Simulation summary

When a phosphorus dopant on a tellurium site in alpha-As2Te3 in C2/m (at the 4i position with 3 As nearest neighbours, average bond length 2.80 Å, with elemental reservoirs) is calculated with rev-vdW-DF2 with HSE06 band edges (remark: not checked against measurements), the E_form (EF at midgap) is 0.66 eV and the ground-state defect charge for EF − EV = Eg/2 is -1 e.
We ran hybrid DFT (HSE06) on an aluminum dopant on a barium site in tetragonal perovskite BaTiO3 (chemical potentials referenced to the elemental phases) (remark: the perfect host is probably unstable at 0 K; not checked against measurements) and found that its E_form (EF at midgap) is 1.10 eV, its ground-state defect charge for EF − EV = Eg/2 is 1 e, its formation energy E_f of the defect with charge +1 for a Fermi level at the top of the valence band is -0.59 eV and its formation energy E_f of the defect with charge 0 for a Fermi level at the top of the valence band is 2.74 eV.
When Re on Si's site in 3C-SiC in F-43m (with the pure elements as reservoirs) is calculated with r2SCAN with HSE06 band edges (remark: not checked against measurements), the E_form (EF at midgap) is 3.87 eV and the ground-state defect charge for EF − EV = Eg/2 is 1 e.
We ran hybrid DFT (HSE06) on a zinc interstitial in tetragonal PbTiO3 (chemical potentials referenced to the elemental phases) (remark: a lower state may be missing; not checked against measurements) and found that its E_form (EF at midgap) is 1.10 eV, its ground-state defect charge for EF − EV = Eg/2 is 2 e, its formation energy E_f of the defect with charge +2 for a Fermi level at the top of the valence band is -2.05 eV and its formation energy E_f of the defect with charge +1 for a Fermi level at the top of the valence band is 0.64 eV.
We ran r2SCAN with HSE06 band edges on a manganese interstitial in AlN (chemical potentials referenced to the elemental phases) (remark: a lower state may be missing; not checked against measurements) and found that its E_form (EF at midgap) is 6.01 eV and its ground-state defect charge for EF − EV = Eg/2 is 1 e.
We ran hybrid DFT (HSE06) on a silver dopant on a cadmium site in cubic CdS in F-43m (chemical potentials referenced to the elemental phases) (remark: a lower state may be missing; not checked against measurements) and found that its E_form (EF at midgap) is 2.03 eV, its ground-state defect charge for EF − EV = Eg/2 is -1 e, its formation energy E_f of the defect with charge 0 for a Fermi level at the top of the valence band is 2.53 eV and its formation energy E_f of the defect with charge -1 for a Fermi level at the top of the valence band is 3.08 eV.
We ran hybrid DFT (HSE06) on a tungsten dopant on a tantalum site in anosovite-type Ta3N5 (8f Wyckoff site, 6 N neighbours at a mean 2.09 Å, elemental reservoirs) (remark: a hybrid suits this metal reservoir poorly; not checked against measurements) and found that its E_form (EF at midgap) is 1.93 eV, its ground-state defect charge for EF − EV = Eg/2 is 1 e, its formation energy E_f of the defect with charge +1 for a Fermi level at the top of the valence band is 0.80 eV and its formation energy E_f of the defect with charge 0 for a Fermi level at the top of the valence band is 2.99 eV.
We ran hybrid DFT (HSE06) on a nitrogen dopant on a sulfur site in CdI2-type HfS2 (chemical potentials referenced to the elemental phases) (remark: not checked against measurements) and found that its E_form (EF at midgap) is 1.25 eV, its ground-state defect charge for EF − EV = Eg/2 is -1 e and its formation energy E_f of the defect with charge -1 for a Fermi level at the top of the valence band is 2.17 eV.
We ran rev-vdW-DF2 with HSE06 band edges on As on Zn's site in ZnTe in F-43m (with the pure elements as reservoirs) (remark: not checked against measurements) and found that its E_form (EF at midgap) is 2.43 eV and its ground-state defect charge for EF − EV = Eg/2 is 1 e.
When a niobium dopant on a tellurium site in α-TeO2 (chemical potentials referenced to the elemental phases) is calculated with r2SCAN with HSE06 band edges (remark: not checked against measurements), the E_form (EF at midgap) is -5.02 eV and the ground-state defect charge for EF − EV = Eg/2 is 1 e.
When a hydrogen interstitial in cristobalite-like GeSe2 in I-42d (chemical potentials referenced to the elemental phases) is calculated with rev-vdW-DF2 with HSE06 band edges (remark: not checked against measurements), the E_form (EF at midgap) is 0.71 eV and the ground-state defect charge for EF − EV = Eg/2 is 1 e.
When a lanthanum dopant on a gallium site in GaAl7N8 in Cm (chemically ordered alloy, elemental reservoirs (Δμi = 0 for all species)) is calculated with hybrid DFT (HSE06) (remark: a hybrid suits this metal reservoir poorly; not checked against measurements), the E_form (EF at midgap) is 1.55 eV, the ground-state defect charge for EF − EV = Eg/2 is 0.00 e, the formation energy E_f of the defect with charge +1 for a Fermi level at the top of the valence band is 0.93 eV and the formation energy E_f of the defect with charge 0 for a Fermi level at the top of the valence band is 1.55 eV.
We ran r2SCAN+rVV10 with HSE06 band edges on an oxygen dopant on a tellurium site in alpha-GeTe (chemical potentials referenced to the elemental phases) (remark: not checked against measurements) and found that its E_form (EF at midgap) is -1.02 eV and its ground-state defect charge for EF − EV = Eg/2 is 0.00 e.
We ran r2SCAN with HSE06 band edges on a vanadium dopant on a zinc site in ZnInGaO4 in R3m (chemical potentials referenced to the elemental phases) (remark: an unsure finite-size correction; not checked against measurements) and found that its E_form (EF at midgap) is -4.50 eV and its ground-state defect charge for EF − EV = Eg/2 is 3 e.
When a tin dopant on a niobium site in ferroelectric LiNbO3 in R3c (chemical potentials referenced to the elemental phases) is calculated with hybrid DFT (HSE06) (remark: a hybrid suits this metal reservoir poorly; not checked against measurements), the E_form (EF at midgap) is 5.07 eV, the ground-state defect charge for EF − EV = Eg/2 is -1 e, the formation energy E_f of the defect with charge +3 for a Fermi level at the top of the valence band is 2.83 eV and the formation energy E_f of the defect with charge -1 for a Fermi level at the top of the valence band is 7.68 eV.
When Sc on Ga's site in CuAu-ordered GaAlAs2 in P-4m2 (an ordered alloy, with the pure elements as reservoirs) is calculated with hybrid DFT (HSE06) (remark: a hybrid suits this metal reservoir poorly; not checked against measurements), the E_form (EF at midgap) is -0.71 eV, the ground-state defect charge for EF − EV = Eg/2 is 0.00 e and the formation energy E_f of the defect with charge 0 for a Fermi level at the top of the valence band is -0.71 eV.
We ran r2SCAN with HSE06 band edges on an aluminum dopant on a titanium site in rutile (TiO2) (chemical potentials referenced to the elemental phases) (remark: not checked against measurements) and found that its E_form (EF at midgap) is 1.54 eV and its ground-state defect charge for EF − EV = Eg/2 is -1 e.
We ran hybrid DFT (HSE06) on a carbon dopant on an aluminum site in YAl3N4 in Cm (ordered alloy, Wyckoff position 2a, coordinated by 4 N at an average distance of 1.96 Å, chemical potentials referenced to the elemental phases) (remark: not checked against measurements) and found that its E_form (EF at midgap) is 4.74 eV, its ground-state defect charge for EF − EV = Eg/2 is 1 e, its formation energy E_f of the defect with charge +1 for a Fermi level at the top of the valence band is 2.87 eV and its formation energy E_f of the defect with charge -1 for a Fermi level at the top of the valence band is 8.08 eV.
We ran r2SCAN with HSE06 band edges on Ge on W's site in WO3 in P21/c (in the growth that favours it most, with chemical potentials relative to the elements of -3.25 eV for Ge and -5.96 eV for W) (remark: not checked against measurements) and found that its E_form (EF at midgap) is 3.32 eV.
When a tin dopant on a germanium site in GeSi3 in P-4m2 (chemically ordered alloy, elemental reservoirs (Δμi = 0 for all species)) is calculated with r2SCAN with HSE06 band edges (remark: not checked against measurements), the E_form (EF at midgap) is 0.58 eV and the ground-state defect charge for EF − EV = Eg/2 is 0.00 e.
When a manganese dopant on an indium site in InP (chemical potentials referenced to the elemental phases) is calculated with rev-vdW-DF2 with HSE06 band edges (remark: not checked against measurements), the E_form (EF at midgap) is 0.70 eV and the ground-state defect charge for EF − EV = Eg/2 is -1 e.
When a sodium dopant on an aluminum site in AlSb (chemical potentials referenced to the elemental phases) is calculated with r2SCAN+rVV10 with HSE06 band edges (remark: not checked against measurements), the E_form (EF at midgap) is 1.55 eV and the ground-state defect charge for EF − EV = Eg/2 is -1 e.
When Ge on Al's site in alpha-AlF3 in R-3c (with the pure elements as reservoirs) is calculated with r2SCAN with HSE06 band edges (remark: not checked against measurements), the E_form (EF at midgap) is 6.16 eV and the ground-state defect charge for EF − EV = Eg/2 is 1 e.
When an erbium dopant on a tantalum site in B-Ta2O5 (chemical potentials referenced to the elemental phases) is calculated with rev-vdW-DF2 with HSE06 band edges (remark: the guest's 4f shell is frozen; not checked against measurements), the E_form (EF at midgap) is 1.24 eV and the ground-state defect charge for EF − EV = Eg/2 is -2 e.